1. free-standing (100) slab of antipolar orthorhombic (Pbca) ZrO2 with 6 cation layers, planes indexed in a 10.1 × 5.3 × 5.1 Å lattice, strained by +3% along both in-plane axes, bare surfaces: one-shot HSE06 on r2SCAN+rVV10 orbitals and geometries (remark: not checked against measurements; it may have no barrier to the lower form; only metastable; the k-mesh can miss a band edge) bulk-referenced electron affinity (average of the two surfaces) 3.33 eV
2. a free-standing (101) film of 4 cation layers cut from anatase (I41/amd) TiO2, 2×1 cell, with 2 × (O replaced by 2 F) on each face per 39 Å² cell: one-shot HSE06 on r2SCAN+rVV10 orbitals and geometries (remark: not checked against measurements; one-shot gaps come out too wide in this compound; the k-mesh can miss a band edge) electron affinity E_vac − E_C (avg. of both sides) 5.93 eV, calculated E_gap (counting any surface states) 4.4 eV
3. isolated slab with 8 metal-atom layers built from bulk P21/c Hf0.5Zr0.5O2 in the (-101) orientation, alternating Hf and Zr planes, 1 O per surface per 35 Å² cell replaced by 2 F each: HSE06 on r2SCAN+rVV10 geometries (remark: not checked against measurements; the k-mesh can miss a band edge) bulk-referenced electron affinity (average of the two surfaces) 4.11 eV
4. t-HfO2 (112) slab in vacuum (P42/nmc, 8 cation layers), top and bottom surfaces each with 1 HF added per 36 Å², Miller indices of the 3.6 × 3.6 × 5.2 Å cell: one-shot HSE06 on r2SCAN+rVV10 orbitals and geometries (remark: not checked against measurements; it may have no barrier to the lower form; sensitive to the arrangement of H; only metastable; the k-mesh can miss a band edge) bulk-referenced electron affinity (average of the two surfaces) 3.10 eV
5. unsupported (001) nanosheet of 6 cation layers taken from the θ polymorph of Al2O3 (C2/m), planes indexed in a 11.8 × 2.9 × 5.6 Å lattice, strained by -2% along both in-plane axes, bare surfaces: HSE06 on r2SCAN+rVV10 geometries (remark: not checked against measurements; the k-mesh can miss a band edge) bulk-referenced electron affinity (average of the two surfaces) 1.12 eV
6. a free-standing (0001) film of 4 cation layers cut from α (corundum, R-3c) Ga2O3, indexed on a 5.0 × 5.0 × 13.4 Å cell, bare: HSE06 on r2SCAN+rVV10 geometries (remark: not checked against measurements; the k-mesh can miss a band edge) bulk-referenced electron affinity (average of the two surfaces) 3.15 eV